r²SCAN predicts that Rb₂AsSiH (P2₁/m, No. 11) has an electron effective mass of 0.25 m0. r²SCAN predicts that CdTiN2 (Pna21) (remark: doubtful: two programs disagree under PBEsol) has an electron effective mass of 1.71 m0. HSE12 gives LaLi₃As₂ (P3̄m1, No. 164) an electron effective mass of 0.29 m0. HISS predicts that ordered Mg₀.₂₅Zn₀.₇₅Se (P4̄3m, No. 215) (fixed MgZn₃Po₄ cell) has an electron effective mass of 0.13 m0. r²SCAN gives BaNiO3 (P63mc) (remark: doubtful) an electron effective mass of 1.48 m0. HSE06+D3 predicts that SiCl₃ (R3̄, No. 148) (-2.4% isotropic strain within the (0001) plane) has an electron effective mass of 1.54 m0. GGA-PBEsol gives Ta₂In₄O₁₁ (P1̄, No. 2) an electron effective mass of 0.33 m0. GGA-PBEsol predicts that SiO₂ (P6₃22, No. 182) (-3% strain along [11̄00], no Poisson relaxation) has an electron effective mass of 0.56 m0. In experiments on SiO2 (amorphous), the electron mass is 0.5 m_e (film, tunnelling effective mass, thermally grown thin oxide, Fowler-Nordheim tunnelling). GGA-PBEsol gives Pb₂BaTe₃ (P3̄m1, No. 164) an electron effective mass of 0.17 m0. HSE gives CuNaPb₂S₂F₂ (P4̄m2, No. 115) an electron effective mass of 0.41 m0. GGA-PBEsol predicts that Al₃Ga₄NP₆ (R3m, No. 160) has an electron effective mass of 0.19 m0. GGA-PBEsol gives Al₄BaO₇ (C2/c, No. 15) an electron effective mass of 0.41 m0. HSE predicts that Zn₂HgMgTeSe₃ (Cm, No. 8) (+3% isotropic strain within the (001) plane) has an electron effective mass of 0.13 m0. HSE predicts that Li4HF3 (Pm-3m) (remark: doubtful: the differences between the cells may be largely numerical noise or rounding) has an electron effective mass of 1.20 m0. HSE predicts that PbBa₂S₃ (P3̄m1, No. 164) has an electron effective mass of 0.37 m0. GGA-PBEsol predicts that Zn₄MgS₄Te (I4̄m2, No. 119) (fixed MgCd₄S₄Te cell) has an electron effective mass of 0.11 m0. HSE06+D3 predicts that C₆H₁₆O₄P₂ (P1̄, No. 2) (pressurized to 4 GPa) has an electron effective mass of 0.96 m0. DFT-LDA gives NO₂ (P1̄, No. 2) an electron effective mass of 2.18 m0. r2SCAN+rVV10 gives Ti₂ZrBa₃O₉ (Amm2, No. 38) an electron effective mass of 0.69 m0. GGA-PBEsol predicts that ordered In₀.₂₅Ga₀.₇₅P (P4̄m2, No. 115) (fixed InAl₃P₄ cell) has an electron effective mass of 0.09 m0. mTASK gives YF₃ (Pmmn, No. 59) an electron effective mass of 2.75 m0. optB88-vdW predicts that C₆H₁₈AlCl₃N₂ (Pnma, No. 62) (+2% [100] uniaxial strain) (remark: doubtful: the result may have an error that comes from the set-up or the analysis) has an electron effective mass of 1.36 m0. r²SCAN predicts that AgMgCl₃ (P3̄1m, No. 162) has an electron effective mass of 0.48 m0. GGA-PBEsol predicts that ZrAl₂O₅ (Cmcm, No. 63) has an electron effective mass of 1.46 m0. GLLB-SC predicts that Al2PSb (I-42d) (-2.4% uniaxial strain along [100]) has an electron effective mass of 0.34 m0. rev-vdW-DF2 gives ordered GaTe₀.₂₅Se₀.₇₅ (R3m, No. 160) an electron effective mass of 0.09 m0. HSE06+D3 gives ScBr2I (C2/m) (-2.4% biaxial strain in the (001) plane) an electron effective mass of 1.09 m0. rVV10 gives C₆H₄Br₂S (P2₁/c, No. 14) (pressurized to 1 GPa) (remark: doubtful) an electron effective mass of 7.92 m0. DFT-LDA predicts that ilmenite SnZnO₃ (-0.5% [0001] uniaxial strain) has an electron effective mass of 0.18 m0. r²SCAN gives Pb2Mg2SSe3 (P4mm) (-1.5% biaxial strain in the (110) plane) an electron effective mass of 0.28 m0. rSCAN predicts that a 2D slab of BiOI (under an in-plane biaxial strain of +0.75%) has an electron effective mass of 0.19 m0. HLE17 predicts that Mo2O2ICl7 (P1) has an electron effective mass of 1.69 m0.